Computed values

## LiV₄OF₁₁ [P1]
r²SCAN+U results
nearest-neighbour V–O distance: 1.80 angstrom
nearest-neighbour V–F distance: 1.88 angstrom
nearest-neighbour Li–F distance: 1.98 angstrom

## Mg₅Ga₂Bi [I4/mcm]
r²SCAN results
lightness (L*): 84
redness (a*): -1
b* value: 0.00
CIELAB chroma C*: 1

## Nb₁₂WSn₃ [Pmmm]
r²SCAN results
mean Nb Bader volume: 17.0 Å3
mean W Bader volume: 22.0 Å3
mean Sn Bader volume: 22.5 Å3

## Y₄SiAsS₂ [P2/m]
r²SCAN results
imaginary part of the interband dielectric function at 3 eV: 7.7
imaginary part of the interband dielectric function at 5 eV: 6.9